Simulation summary

Compound  Symmetry  Case  Method  Remark  ⁵⁵Mn isotropic hyperfine coupling constant [MHz]  ⁵⁵Mn anisotropic hyperfine coupling b (A∥ = a + 2b) [MHz]
hexagonal La2O3  P-3m1  Mn on La's site, charge 0, spin 2, about C1 symmetry, nucleus: Mn with 4 O at 1.89 to 1.93 Å, part of the defect and with the most spin  DFT-HSE06  transition-metal guests' couplings missed their lab check; the orbital term is left out, and may be large  2.03  24.1
GaN  -  Mg–Mn complex (Mg$_{\mathrm{Ga}}$–Mn$_{\mathrm{Ga}}$), charge +1, spin 1, about Cs symmetry, nucleus: Mn with 4 N at 1.76 to 1.82 Å, part of the defect and with the most spin  PBEsol on HSE06 geometries  transition-metal guests' couplings missed their lab check; the orbital term is left out, and may be large  -83.9  11.5
cubic diamond (C)  -  Mn on C's site, charge +1, spin 1, about C3v symmetry, nucleus: Mn with 12 C at 1.77 to 2.56 Å, part of the defect and with the most spin  r2SCAN on HSE06 geometries  transition-metal guests' couplings missed their lab check; the orbital term is left out, and may be large  20.5  1.07